LAK on r2SCAN geometries predicts that a Ga atom (bonded to 4 O; 2.65 Å from the defect) at interstitial H (charge -1; as H on metal; nearest metals In at 1.7 Å, Ga at 2.6 Å, In at 2.8 Å, In at 3.0 Å and In at 3.4 Å) in a-InGaO (In:Ga = 2:1) (remark: such values missed their lab check; a learned potential made the glass; usually not the lowest form at this charge; includes a lasting rearrangement of the glass) has a ⁷¹Ga quadrupole coupling constant (C_Q) of 13.0 MHz.

GGA-PBEsol predicts that Ru_5 on NH-terminated TiN(111), NH filling every site of the next N layer (most stable configuration found, no reaction with the surface) (remark: the same calculation in r2SCAN+rVV10 missed its lab check; the intact adatom is only metastable; a much lower form may have been missed; rests on an intact structure that is metastable against reacting with the surface; an idealized termination) has an Eb = [n E_adatom/slab − E_cluster/slab − (n − 1) E_slab]/n of 0.36 eV and an adatom detachment energy (one atom, final state an isolated adatom) of 0.63 eV.

transition-state theory on HSE06-D3(BJ)//r2SCAN+rVV10 predicts that the reaction PH3(g) + Cl* → PH2* + HCl(g) (exchange with a surface group; the molecule's H atom bonds to the surface group's Cl atom, and the rest of the molecule stays on the surface) at a surface Ga atom on otherwise uncovered (110) surface of GaAs (H on an adjacent As, 1.35 nm² surface cell) (remark: not checked against measurements; a lower path may exist; the barrier may be largely the molecule's release from another site; the products lie above the transition state) has a log10(rate/s⁻¹) per free site from the gas at 1 Torr, 400 °C of -1.9, a log10(rate/s⁻¹) per free site from the gas at 1 Torr, 550 °C of -1.1, a log10(rate/s⁻¹) per free site from the gas at 1 Torr, 700 °C of -0.5, a log10(k/s⁻¹) from the adsorbed state at 400 °C of 0.2, a log10(k/s⁻¹) from the adsorbed state at 550 °C of 2.5 and a log10(k/s⁻¹) from the adsorbed state at 700 °C of 4.0.

ωB97M-V/SMD//B3LYP-D4 gives the wet-etch step cleaving the Ge-H bond of Ge(SiH3)3-H (SiGe cluster model) with HF2⁻ and NH4⁺ in water (adduct-free direct pathway, 1 M etchant as a preformed complex, 3 added explicit waters) (remark: this method missed its lab check) an electronic energy ΔE of the prereaction complex referenced to the free reactants of -28.9 kJ mol⁻¹, an electronic energy of the transition state relative to the separated reactants (2 Ge-F bonds form, Ge-H breaks and H transfer) of 86.6 kJ/mol and an electronic energy of the product complex relative to the isolated reactants of -15.9 kJ mol⁻¹.

HSE06 on r2SCAN geometries gives an O atom (bonded to 3 In; 3.69 Å from the defect) at interstitial H (charge +1; as a hydroxyl; nearest metals In at 2.6 Å, Zn at 2.7 Å, In at 2.7 Å, Ga at 2.7 Å and In at 3.0 Å) in amorphous In-Ga-Zn oxide (In:Ga:Zn = 2:1:2) (remark: such values missed their lab check; a learned potential made the glass) a ¹⁷O quadrupolar coupling constant C_Q of 4.65 MHz.

r²SCAN gives vacancy-assisted Be migration in ditantalum nitride in P-31m (substituting for Ta, as a complex with a vacant Ta site) a local magnetic moment on Be in the most stable configuration of 0 Bohr magnetons, a ground-state relaxation volume of -5.6 Å3 and a d_min(Be-N) in the lowest-energy configuration of 1.67 Å.

r²SCAN gives an In atom (bonded to 5 O and 1 H; to 6 O without the defect; 1.92 Å from the defect) at interstitial H (charge -1; as H on metal; nearest metals In at 1.9 Å, In at 1.9 Å, In at 2.8 Å, Ga at 3.0 Å and Ga at 3.1 Å) in amorphous In-Ga-Zn oxide (In:Ga:Zn = 2:3:1) (remark: not checked against measurements; a learned potential made the glass; usually not the lowest form at this charge; includes a lasting rearrangement of the glass; without the cell's charged background, about 0.2 eV higher per unit of positive charge; with the core hole its sign may differ) an initial-state In 1s core-level shift (CLS) from the mean In binding energy in the defect-free film of -0.21 eV and an initial-state In 1s core-level shift (CLS) from the same atom's binding energy in the pristine structure of -0.22 eV.

r2SCAN on HSE06 geometries gives Sr_La–Y_La in A-type lanthanum oxide (charge 0, spin 1/2, about C1 symmetry, nucleus: La with 7 O at 2.32 to 2.79 Å, 4.77 Å from the atom with the most spin) (remark: a lower, rearranged state exists; the isotropic part lacks core polarization) an A_iso(¹³⁹La) of 7.82 MHz and an anisotropic HF constant b of ¹³⁹La (defined by A∥ = a + 2b) of 5.62 MHz.

r²SCAN gives Co-segregated Rh(111)/Ti(0001) coincidence interface (Γ = 1/1.00 atoms/nm², 16:13 interface supercell, twisted by 13.9°, Ti lattice strained 1.6% and 1.6%) (remark: not checked against measurements; an idealized interface, with no sites tried inside the Ti; a lower structure may exist; the conductor would break within itself first) a solute free-surface segregation energy, Rh fracture surface vs bulk Rh substitutional site (negative if favourable) of -0.23 eV.

r2SCAN+rVV10 gives acetylacetone (enol) adsorbed on AlN(10-10), with one OH on each top Al and one H on each top N (not dissociated, surface concentration 1.08E14 cm-2) (remark: not checked against measurements; the surface is metastable, as it has a lower form) an adsorbate binding energy Eb (more negative = stronger binding) of -0.69 eV.

rev-vdW-DF2 gives the band of the Mo-O stretch of O bonded to Mo and Ti (one mode per cell) at the reacting site before the step MoO2Cl* → MoO2* + Cl* (earlier: MoO2Cl2 dissociates at its bond to Cl) on clean (101) surface of anatase TiO2 (slab model with a cell area of 1.2 nm²) an average length of the stretching bonds of 1.758 Å.

RPBE//rev-vdW-DF2 predicts that Si2Cl6(ads) → SiCl2SiCl3(ads) + Cl(ads) on acac-precovered (1.9 nm⁻²) Ni/Si-terminated NiSi(111) (1.54 nm² cell, acac: acetylacetonate) has a transition-state level on the energy profile, with the gas-phase reactant as zero of 1.82 eV.

HSE06 on r2SCAN geometries gives an O atom (bonded to 2 Ga and 1 Zn at 1.87 to 2.00 Å) in amorphous In-Ga-Zn oxide (In:Ga:Zn = 1:4:1) (defect-free, quenched sample 4) (remark: such values missed their lab check; a learned potential made the glass) a ¹⁷O quadrupolar coupling constant C_Q of 5.35 MHz.

r²SCAN predicts that an In atom (bonded to 5 O at 2.04 to 2.24 Å) in a-In–Ga–Zn–O with cation ratio In:Ga:Zn = 1:3:2 (pristine, quenched model 8) (remark: such values missed their lab check, which had only other elements; a learned potential made the glass) has a ¹¹⁵In quadrupolar coupling constant C_Q of 256 MHz and a quadrupolar asymmetry parameter ηQ of 0.79.

RPBE on r2SCAN+rVV10 geometries predicts that a shorted MIM capacitor with a wurtzite AlN(0001) dielectric and Pt(111) electrodes (8 cation planes thick, fcc Pt strained to fit the film, single domain, with 1/3 O added for each outermost cation at its top interface, polarized toward the top interface) (remark: not checked against measurements; an electrode reconstructed; an interface reacted) has an out-of-plane internal field E_int in the film (positive if parallel to the polarization) of -6.9 MV/cm.

G0W0@ωB97X-D3(BJ)//ωB97X-D3(BJ) predicts that gaseous WBr5 (name: tungsten pentabromide) (remark: not checked against measurements) has a vertical ionization energy from occupied level 1 (counted from the HOMO, degenerate levels as one) of 8.4 eV, a vertical ionization energy from occupied level 2 (counted from the HOMO, degenerate levels as one) of 9.8 eV, a vertical ionization energy from occupied level 3 (counted from the HOMO, degenerate levels as one) of 10.1 eV, a vertical ionization energy from occupied level 4 (counted from the HOMO, degenerate levels as one) of 10.4 eV, a vertical ionization energy from occupied level 5 (counted from the HOMO, degenerate levels as one) of 10.6 eV and a vertical ionization energy from occupied level 6 (counted from the HOMO, degenerate levels as one) of 11.1 eV.

RPBE//rev-vdW-DF2 predicts that AlHF adsorbed on the Al-terminated NiAl(100) surface (remark: the same calculation in rev-vdW-DF2 missed its lab check) has a formation energy from bulk Al and gaseous HF of -2.36 eV.

transition-state theory with Eckart tunneling on ωB97M-V//ωB97X-D3(BJ) predicts that the gas-phase abstraction Sb(N(CH3)2)3 + O → Sb(CH3NCH2)(N(CH3)2)2 + OH (remark: in ωB97M-V at 300 °C it's limited by collisions, so only an upper bound; overstated, as the saddle lies below the reactants; the pair may be trapped as a complex) has a decadic logarithm of the fraction of reactive collisions in the infinite-pressure limit at 100 °C of 0.0, a decadic logarithm of the fraction of reactive collisions in the infinite-pressure limit at 200 °C of 0.0, a decadic logarithm of the fraction of reactive collisions in the infinite-pressure limit at 300 °C of 0.0 and a decadic logarithm of the fraction of reactive collisions in the infinite-pressure limit at 400 °C of 0.0.

r²SCAN gives an added Cd atom in cobalt disilicide in Fm-3m (on a Co site, having kicked out the Co atom) a QTAIM atomic charge q(Cd) of -0.27 e, a Cd site moment, m(Cd) of 0 Bohr magnetons, a relaxation volume ΔV_rel of 19.4 Å3, a shortest cadmium-silicon distance of 2.55 Å and a shortest cadmium-cobalt distance of 2.58 Å.

ωB97X-D3(BJ) gives the bimolecular gas-phase insertion step GeH2 + TaI5 → Ta(GeH2I)I4 (remark: the bond is only partly broken in the product) a change in entropy from reactants to products at 298 K and 1 bar of -163.5 J/(mol K) and a zero-point energy correction to the reaction enthalpy of 14.5 kJ mol⁻¹.

HSE predicts that Tc on Hf's site in monoclinic HfO2 in P21/c (charge -1, spin 1, about C1 symmetry) has a net unpaired spin on all hafnium atoms combined of 0.02 electrons, a net unpaired spin on all oxygen atoms combined of 0.28 electrons and a net unpaired spin on all technetium atoms combined of 1.70 electrons.

binary-encounter-Bethe (BEB) theory on G0W0 levels//ωB97X-D3(BJ) gives gaseous Co(SiCl3)(CO)4 (name: tetracarbonyl(trichlorosilyl)cobalt) (remark: not checked against measurements) a maximum of the total ionization cross section σ_ion(E) for electron collisions of 26.9 Å² and an energy of the electron-impact ionisation cross-section maximum of 88 eV.

ωB97M(2) with measured sublimation enthalpies and rev-vdW-DF2's formation energy of the solid gives Ni2Si deposition via 2 Ni(PF3)4(g) + 4 SiHCl3(g) → Ni2Si(s) + 3 SiCl4(g) + 8 PF3(g) + 2 H2(g) (remark: the same calculation in ωB97M-V missed its lab check) a ΔrH(298 K) of 5.81 eV.

r2SCAN+rVV10 gives the band of the skeletal bend at CH bonded to two C and Ru (mixed with the antisymmetric Ru-C stretch of CH bonded to two C and Ru; 2 modes per cell) at the reacting site after the step RuCp2 → Ru(C5H5)* + C5H5* on bare copper (111) substrate (slab model with a cell area of 0.9 nm²) (remark: not checked against measurements; the product may have lower forms) an IR intensity per cell from the dynamic dipole normal to the surface of 0.1 km/mol.